Calculated properties

At the RPBE level, the fcc Cu Σ5(310)[001] symmetric tilt grain boundary with substitutional Ge (one Ge atom per 0.20 nm² of boundary, pulled along its normal at 0 K with the lateral lattice held, 40-site bicrystal 3.6 Å across at its narrowest with boundaries 12 Å apart, strain counted from the clean bicrystal's length, tension positive) (remark: not fully relaxed) shows a normal stress at 14.25% elongation of 7.0 GPa and a normal stress at 15% elongation of 6.0 GPa.
At the DD-r2SCAN level, lanthanum-site iron (Fe_La) in hexagonal lanthanum sesquioxide (P-3m1, No. 164) (net spin 6 μB at charge +3 and 7 μB at charge +2, in a metastable form at charge +3) (remark: the same atoms are lower as another defect; may be a broken-symmetry spin state; the host itself traps this carrier about as well) shows an E(3+/2+) - E_VBM of 0.94 eV and an E_CBM - E(3+/2+) of 5.09 eV.
According to LDA on r2SCAN+rVV10 geometries, a free-standing (001) film of 6 cation layers cut from monoclinic (P21/c) Hf0.5Zr0.5O2 (Hf and Zr in alternate planes, 2×1 cell, bare, doped with 2 In for Hf and 1 O vacancy per 53 Å² cell, dopants in the outermost cation layer at the face with the lower vacuum level before doping) (remark: the same calculation in r2SCAN+rVV10 missed its lab check) has an In segregation energy relative to the film centre, negative when favourable of -0.937 eV per In.
According to r2SCAN, Ga substituting for In at the P core of a 90° Shockley partial in InP (indium monophosphide) (F-43m, No. 216) (Burgers vector 1/6⟨112⟩, line along ⟨110⟩, glide plane (111), core structure: glide set, with the double-period reconstruction, one defect per 16.7 Å of line) (remark: this method missed its lab check in Si) has a dislocation binding energy of the defect with charge 0, positive if attractive of 0.19 eV.
According to ωB97X-D3(BJ), the first-order saddle point on the gas-phase protolysis pathway from RhF6 + CH3OH to Rh(CH3O)F5 + HF (doublet path) (remark: spin-contaminated) has a length of the forming H–F bond of 0.94 angstrom and a H–F Mayer bond order (forming bond) of 0.91.
According to r2SCAN ΔSCF, the titanium-beryllium pair (Ti_Ga–Be_Ga) in beta-gallium sesquioxide (charge 0, on the Ga site with 4 O at 1.84 to 1.87 Å and the Ga site with 6 O at 1.94 to 2.08 Å, atom: Ti with 6 O at 1.81 to 2.24 Å, part of the defect) (remark: such values missed their lab check, which had only other elements) has a Ti 2p BE shift referenced to the titanium-on-gallium defect with charge +1 of -0.62 eV, an initial-state term of ΔE_B(Ti 2p) (reference: Ti on the Ga site, defect charge +1) of -0.74 eV and a final-state relaxation contribution to the Ti 2p BE shift (reference: Ti on the Ga sublattice at charge +1) of 0.12 eV.
At the HSE06 on r2SCAN geometries level, an O atom (bonded to 2 Ga and 1 Zn at 1.84 to 2.04 Å) in a-Ga-Zn-O (cation ratio Ga:Zn = 2:1) (defect-free, quenched sample 7) (remark: such values missed their lab check; a learned potential made the glass) shows a ¹⁷O NMR quadrupolar coupling parameter C_Q of 5.45 MHz.
According to HSE06 (partly with r2SCAN force constants) + T-matrix and Boltzmann transport, indium-site cerium (Ce_In) in ZnInGaO4 (IGZO) (R3m, No. 160) (ordered model, charge +1, no free-carrier scattering, 1e20 defects/cm³) (remark: the same calculation in r2SCAN missed its lab check on dopants that give free carriers; the defect's scattering is probably a little low; the real, disordered material conducts heat much less well) has an avg. phonon-defect scattering rate (ΔIFC only, f = 0.5 THz) of 0.0090 ns⁻¹, an avg. phonon-defect scattering rate (ΔIFC only, f = 1 THz) of 0.13 ns⁻¹, an avg. phonon-defect scattering rate (ΔIFC only, f = 1.5 THz) of 0.65 ns⁻¹, an avg. phonon-defect scattering rate (ΔIFC only, f = 2 THz) of 2.1 ns⁻¹, an avg. phonon-defect scattering rate (ΔIFC only, f = 3 THz) of 41 ns⁻¹ and an avg. phonon-defect scattering rate (ΔIFC only, f = 4 THz) of 43 ns⁻¹.
At the RPBE on rescaled r2SCAN geometries level, a free-standing 0.63 nm diameter [111] nanowire of Nb3Al (Pm-3n) (16 atoms per repeat, as Al4Nb12, 300 K, current along the wire) (remark: not checked against measurements; partly reconstructed from the ideal cut; functionals differ widely on its moments; its moments gain little, and may vanish with more k-points; gapped, so only thermal carriers conduct and the value is very unsure) shows a ballistic conductance of 0.258 G₀, a G_ballistic/A of 0.0630 ×10¹⁵ S/m², a (G_bal/A)/(G_bal/A)_bulk of 0.0626 and a bulk-normalized conductivity (CRTA, same τ as bulk) of 0.0238.
At the HSE06 level, germanium-site potassium (K_Ge) in rutile germanium(IV) oxide (P42/mnm, No. 136) (remark: a charge may not be stable) shows a zero-phonon line energy E_ZPL for capture of an electron by the defect with charge -2 of 2.01 eV, a relaxation energy for electron capture in charge state -2 of 1.56 eV, a mean phonon energy E_ph for capture of an electron by the -2 charge state of 61 meV, a lower-bound Huang-Rhys factor for capture of an electron by the defect with charge -2 of 25.4 and a classical ΔE_b for nonradiative electron capture at charge -2 of 0.03 eV.
At the PBEsol ΔSCF on r2SCAN+rVV10 geometries level, a surface Ti atom (bonded to 7 Si, and to O of the adsorbate; 0.1 Å above the adsorbate-free surface's top heavy atom) beside intact adsorbed SiMe3(OMe) on clean C54-TiSi2(001) (coverage 0.64 per nm²) (remark: its lab check passed, but had no case like this; the thin slab distorts; the surface is metastable, as it has a lower form; at best metastable, as a reacted form is lower; a bond of the surface opens) shows a XPS chemical shift of Ti 2p3/2 from the substrate component of 0.69 eV.
According to r2SCAN, iron diffusion via vacancies in VN (vanadium(III) nitride) (P-6m2, No. 187) (on N's site, paired with a vacancy of N) (remark: this method missed its lab check; an upper bound) has a Q at fixed vacancy concentration of 1.92 eV.
At the r2SCAN+rVV10 level, one H2O molecule on free-standing graphene with a trivacancy (remark: r2SCAN+rVV10 missed its lab check on the few such cases measured; the molecule can also react with the sheet) shows an adsorption energy E_ads in the physisorbed state (negative when bound) of -0.202 eV.
At the PBEsol level, the band of the symmetric N-C stretch of CH3 bonded to N (2 modes per cell) at the reacting site before the step N-Hf(NH2)(NMe2)2* + NH3 → N-Hf(NH2)2(NMe2)* + HNMe2 (earlier: Hf(NMe2)4 binds at N-H and loses NMe2 as HNMe2, then NH3 replaces the grafted group's NMe2 with NH2, releasing HNMe2) on β-Si3N4(0001) functionalized with NH2 at 6.0/nm² and NH at 6.0/nm² (1.5 nm² cell) (remark: not checked against measurements) shows an out-of-plane IR intensity per cell of 22 km/mol.
At the HSE06 on r2SCAN geometries level, an In atom (neighbours O at 2.04, 2.10, 2.10, 2.12, 2.37 and 2.50 Å; nearest metal Zn at 3.05 Å; 2.33 Å from the defect) at interstitial H (charge +1; as a hydroxyl; nearest metals In at 2.3 Å, In at 2.5 Å, In at 2.6 Å, Zn at 2.7 Å and In at 2.8 Å) in amorphous 3:2:1 indium-gallium-zinc oxide (remark: such values missed their lab check, which had only other elements; a learned potential made the glass) shows a ¹¹⁵In nuclear quadrupole coupling constant (C_Q) of -240 MHz and an EFG asymmetry parameter η of 0.89.
At the HSE06 level, interstitial O in Zn4SeS3 (P-43m) (an ordered alloy) (remark: a lower state may be missing; a charge may not be stable; this method missed its lab check on levels) shows a 300 K emission peak width (FWHM) for capture of a CBM electron by the +1 charge state of 0.51 eV.
At the r2SCAN+rVV10 level, EtSH adsorbed on bare WC(0001), ending in W (coverage 1.14 per nm², intact) (remark: at best metastable, as a reacted form is lower in r2SCAN+rVV10) shows a shortest adsorbate–surface S–W distance of 2.42 angstrom, a largest Δd(S-H) on adsorption of 0.033 angstrom and a largest Δd(S-C) on adsorption of 0.018 angstrom.
According to rev-vdW-DF2, the ethanethiol/Nb(110) adsorption system with a bare substrate surface (coverage 0.81 per nm², intact) (remark: at best metastable, as a reacted form is lower in r2SCAN+rVV10) has a shortest adsorbate–surface S–Nb distance of 2.52 angstrom.
At the r2SCAN ΔSCF on r2SCAN+rVV10 geometries level, a surface C atom (bonded to 3 Si, and to C of the adsorbate; level with the adsorbate-free surface's top heavy atom) beside reacted acetic acid (split into C2H3O2 (on C and Si) and H (on C)) on bare 4H-SiC(11-20) (coverage 0.93 per nm²) (remark: other products may be lower) shows a C 1s binding energy (referenced to the vacuum level of the adsorbate-free surface, calibrated to one measured line) of 289.04 eV, a XPS chemical shift of C 1s from the substrate component of 1.24 eV, an initial-state contribution to the C 1s core-level shift relative to the substrate peak of 1.22 eV and a core-hole screening contribution to the C 1s BE shift relative to the substrate signal of 0.02 eV.
According to HSE06, a regular Si–Si bond carrying 2 additional H atoms, near the SiO2/Si-strained Si0.75Ge0.25(001) interface (1.5 Å into the Si0.75Ge0.25 from interface 1) (remark: one site in one model; includes a wider rearrangement of the stack; its depth differs with its charge; not checked against measurements) has a total energy gain from adding 2 free H atoms, charge state 0 throughout of 3.90 eV, a binding energy relative to 2 free H atoms (positive if bound), Fermi level at the VBM of Si0.75Ge0.25 of 3.90 eV, a binding energy w.r.t. 2 gas-phase H atoms (positive when bound), mid-gap Fermi level of Si0.75Ge0.25 of 3.90 eV and an E_b relative to 2 isolated H atoms (E_b > 0 if bound), E_F at the conduction band minimum of Si0.75Ge0.25 of 3.90 eV.
According to r2SCAN, an ordered alloy formed by replacing 1 out of every 16 Mo atoms with Os in Mo (molybdenum) (Im-3m, No. 229) (neutral Mo15Os cell of symmetry Pm-3m, in tension along [100], other stresses relaxed) has a volumetric strain at a tensile strain of 1% of 0.5 %, a volumetric strain at a tensile strain of 2.5% of 1.2 %, a volumetric strain at a tensile strain of 5% of 2.4 %, a volumetric strain at a tensile strain of 7.5% of 3.4 %, a volumetric strain at a tensile strain of 10% of 4.3 % and a volumetric strain at a tensile strain of 11.2% of 4.6 %.
At the PW6B95-D3(BJ)//ωB97X-D3(BJ) level, the insertion reaction RuF5 + SiCl2 → Ru(SiCl2F)F4 in the gas phase (remark: the same calculation in ωB97M-V missed its lab check on transition metals' reaction enthalpies; a species has a lower, rearranged form) shows an enthalpy of reaction at 298 K of -422.5 kJ/mol.
According to rev-vdW-DF2, the reaction Ru(hfac)2(CO)2(g) + 8 chd(g) → Ru(s) + 9 C6H6(g) + 6 CO(g) + 12 HF(g) (chd: 1,3-cyclohexadiene, hfac: hexafluoroacetylacetonate) (remark: this method missed its lab check, putting depositions too far uphill) has an electronic energy change of the reaction, ΔE of -1.73 eV, a Δ_rG at 200 °C, p_i = 1 bar for every gas of -15.41 eV, a Δ_rG at 300 °C, p_i = 1 bar for every gas of -18.02 eV and a Δ_rG at 400 °C, p_i = 1 bar for every gas of -20.64 eV.
According to harmonic transition-state theory on rev-vdW-DF2, CH3CH2I* → CH2CH2I* + H* on Ir(111) with 2.5 Me-amd per nm² (1.61 nm² cell, Me-amd: N,N'-dimethylacetamidinate) (remark: this method missed its lab check on clean surfaces' barriers) has a 200 °C forward rate constant, log10(k/s⁻¹) of 5.0, a 300 °C forward rate constant, log10(k/s⁻¹) of 6.3, a 400 °C forward rate constant, log10(k/s⁻¹) of 7.2, a lg(k_rev/s⁻¹) at 300 °C, site-normalised, unit coverages of 5.0 and a log10 of the reactive uptake coefficient at 300 °C, excluding site blocking by the layer of -3.7.